At the LDA level, polar Pca2₁ ZrO2 containing Ga on 6.25% of cation sites together with compensating O-site vacancies on 1.56% of O sites (in-plane lattice fixed to the polar phase's (001) plane at +2% biaxial strain, most stable orientation of this phase, one Zr30Ga2O63 special quasirandom structure) (remark: not checked against measurements) shows a relative energy with respect to the ferroelectric Pca2_1 film of -10.1 meV per formula unit.

According to LDA, charge-compensated La-doped tetragonal HfO2 (P42/nmc) with La on 6.25% of cation sites and vacancies on 1.56% of O sites (in-plane lattice fixed to the polar phase's (111) plane at -1% biaxial strain, most stable orientation of this phase, one Hf30La2O63 special quasirandom structure) (remark: the same calculation in r2SCAN+rVV10 missed its lab check; the tetragonal cell is distorted, and is tetragonal only on average) has a relative energy with respect to the ferroelectric Pca2_1 film of 16.7 meV per formula unit.

At the r²SCAN level, ZrO2 with the monoclinic P21/c structure and 12.5% cationic substitution by Ti (in-plane lattice fixed to the polar phase's (111) plane at -2% biaxial strain, most stable orientation of this phase, one Zr28Ti4O64 special quasirandom structure) (remark: not checked against measurements; the monoclinic phase is strongly distorted) shows a relative energy with respect to the ferroelectric Pca2_1 film of -25.0 meV per formula unit.

According to HSE06 on r²SCAN+rVV10 geometries, polar orthorhombic (Pca21) HfO2 with Y on 6.25% of the cation sites and Ta on 6.25% of the cation sites (clamped to the polar phase's (001) plane at 0% biaxial strain, in its own lowest orientation, one quasi-random Hf28Y2Ta2O64 cell) (remark: not checked against measurements) has a relative energy with respect to the ferroelectric Pca2_1 film of 0.0 meV per formula unit.

According to GGA-PBEsol, antipolar orthorhombic (Pbca) HfO2 with Y on 6.25% of the cation sites and compensating vacancies on 1.56% of the O sites (clamped to the polar phase's (111) plane at -1% biaxial strain, in its own lowest orientation, one quasi-random Hf30Y2O63 cell) (remark: not checked against measurements) has a relative energy with respect to the ferroelectric Pca2_1 film of -11.1 meV per formula unit.

At the HSE06 on r²SCAN+rVV10 geometries level, ZrO2 with the monoclinic P21/c structure, Nd acceptors on 6.25% of the cation sublattice, O-site vacancies (1.56%) providing charge compensation (in-plane lattice fixed to the polar phase's (001) plane at +2% biaxial strain, most stable orientation of this phase, one Zr30Nd2O63 special quasirandom structure) (remark: not checked against measurements) shows a relative energy with respect to the ferroelectric Pca2_1 film of -73.1 meV per formula unit.

At the r²SCAN level, charge-compensated Er-doped tetragonal ZrO2 (P42/nmc) with Er on 6.25% of cation sites and vacancies on 1.56% of O sites (in-plane lattice fixed to the polar phase's (001) plane at -2% biaxial strain, most stable orientation of this phase, one Zr30Er2O63 special quasirandom structure) (remark: the same calculation in r2SCAN+rVV10 missed its lab check) shows a relative energy with respect to the ferroelectric Pca2_1 film of -6.0 meV per formula unit.

At the GGA-PBEsol level, charge-compensated Nd-doped tetragonal HfO2 (P42/nmc) with Nd on 6.25% of cation sites and vacancies on 1.56% of O sites (in-plane lattice fixed to the polar phase's (111) plane at 0% biaxial strain, most stable orientation of this phase, one Hf30Nd2O63 special quasirandom structure) (remark: the same calculation in r2SCAN+rVV10 missed its lab check; the tetragonal cell is distorted, and is tetragonal only on average) shows a relative energy with respect to the ferroelectric Pca2_1 film of 26.7 meV per formula unit.